Calculated properties

Within HSE06 hybrid DFT, the silicon-silicon pair (Si_Al–Si_Al) in α-aluminium oxide (R-3c) (charge -1, spin 1/2, about C3 symmetry, nucleus: Al with 6 O at 1.89 to 1.97 Å, 2.85 Å from the atom with the most spin) (remark: this charge is never the stable one; the isotropic part lacks core polarization) is found to have a ²⁷Al Fermi contact coupling A_iso of -2.95 MHz and a ²⁷Al dipolar hyperfine coupling b (A∥ = a_iso + 2b) of 3.99 MHz.